First-principles data

PBE predicts that Hg at the Sc position (6-fold site) in GaScO3 (Cm, monoclinic) (1 out of 6) has a net spin magnetic moment per cell of 1 Bohr magnetons and a largest local magnetic moment (spin contribution) of 0.161 Bohr magnetons.

LDA predicts that the (100) surface of Zn3STe2 (I-4m2) (4.2 Å film) has an electron affinity of 3.5 eV.